Calculated properties

Task: estimate the DFT (r2SCAN) result for an In atom (bonded to 6 O; 2.58 Å from the defect) at interstitial H (charge -1; as a hydroxyl; nearest metals Zn at 2.4 Å, In at 2.6 Å, In at 2.9 Å, In at 3.0 Å and In at 3.0 Å) in non-crystalline In-Zn oxide of metal composition In:Zn = 5:1 (remark: not checked against measurements; a learned potential made the glass; the structure isn't a minimum in HSE06; it may ionize in a larger cell; metals trap two of the electrons, and in HSE06 such forms are almost never as stable as charge +1; includes a lasting rearrangement of the glass; without the cell's charged background, about 0.2 eV higher per unit of positive charge; with the core hole its sign may differ).
Answer: initial-state In 1s binding-energy shift (relative to its element's mean in the defect-free film) -0.65 eV and initial-state In 1s binding-energy shift (relative to the same atom without the defect) 0.03 eV